self-trapped holes (a peroxide at charge +2) in amorphous In-Ga-Zn oxide (In:Ga:Zn = 3:1:1), on atoms within a few Å of an O site at the top of the valence band, originally bonded to Zn at 1.98 Å, Ga at 2.01 Å, In at 2.14 Å, In at 2.27 Å
functional: DD-PBE0
remark: a learned potential made the glass; not checked against measurements, and a related check on crystals missed; one site in one model
(2+/0) transition level below the conduction band: 1.62 eV
(2+/0) transition level above the valence band: 1.29 eV

O on N's site beside a vacancy of N in free-standing monolayer h-BN
functional: r2SCAN+rVV10 + SOC
remark: the conduction band edge is a weakly bound state; such values missed their lab check
(2+/1+) double donor level below the conduction band: 5.72 eV
(1+/0) donor level below the conduction band: 4.45 eV
(0/1-) acceptor level below the conduction band: 1.42 eV